{"compound": "Y4AsPSe3", "space_group": "#187", "method": "DFT (r2SCAN)", "remark": "doubtful: the cell and its end members may not have kept one structure", "energy of mixing from Y4As2Se3 and Y4P2Se3 in the P-6m2 structure [meV/atom]": -8.492}